Simulation summary

Formula	Case	Theory	Remark	Charge state with the lowest formation energy at every Fermi level in the Si0.75Ge0.25 gap [e]
SiO2/Si0.75Ge0.25(001) strained to Si	Si dangling bond (backed by two Si and one Ge, a model of the Pb1 centre) with P in place of the Si near the interface, z = 1.0 Å into Si0.75Ge0.25, with z = 0 at interface 1	DFT (r2SCAN)	one site in one model; shallow levels aren't counted	0.00
B on Si's site with added H near the interface of pseudomorphic Si0.75Ge0.25 on Si(001)	z = 3.4 Å into Si0.75Ge0.25, with z = 0 at interface 1	TASK	one site in one model; shallow levels aren't counted	0.00